Calculated properties

Compound  Space group  Method  Calculated least direct gap by G0W0 with spin-orbit coupling [eV]  Calculated excess of the least direct gap over the band gap by G0W0 with spin-orbit coupling [eV]
α-germanium monotelluride  R3m  G0W0@r2SCAN (with r2SCAN's spin-orbit coupling added)  0.92  0.29
LiScS2  P3m1  G0W0@r2SCAN  4.45  0.83
BeB2CN4  I-42m  G0W0@r2SCAN  6.33  0.00
Ruddlesden-Popper Sr3Hf2O7  Cmc21  G0W0@r2SCAN (with r2SCAN's spin-orbit coupling added)  6.50  0.00